DFT results

PBEsol gives the band of the Hf-O stretch of OH bonded to Hf (the 3rd highest in wavenumber of 3 such; one mode per cell) at the reacting site after the step O-Hf(C5H5)(OH)2* + H2O → O-Hf(OH)3* + CpH (earlier: HfCp(NMe2)3 binds at O-H and loses NMe2 as HNMe2, then H2O replaces the grafted group's NMe2 with OH, releasing HNMe2 (twice)) on OH-terminated α-cristobalite SiO$_2$(101) with 4.9 single Si-OH groups per nm² (cell area 1.6 nm²) (remark: not checked against measurements; the product may have lower forms; less sure, as it couples to atoms that were held) an infrared intensity per cell for polarization perpendicular to the surface of 0.4 km/mol.